r²SCAN gives intermetallic Y3Rh2AgIn3 (P31m) an average DOS within approximately ±0.4 eV of the Fermi level of 0.583 states/eV per atom.
PBEsol gives a Sr substitutional on La (Sr(La)) in La3CSb (Pm-3m) (1 out of 24) an average DOS within approximately ±0.4 eV of the Fermi level of 0.698 states/eV per atom.
r²SCAN predicts that neutral antisite Te on the Pd sublattice (Te(Pd)) (site 1 of 2) in Pd3AuTe8 (palladium gold telluride) (C2/m) (36-atom supercell) has an average DOS within approximately ±0.4 eV of the Fermi level of 0.480 states/eV per atom.
HSE06 predicts that neutral antisite Au on the Pd sublattice (Au(Pd)) in intermetallic Pd2AuSn4 (R-3m) (28-atom supercell) has an average DOS within approximately ±0.4 eV of the Fermi level of 0.307 states/eV per atom.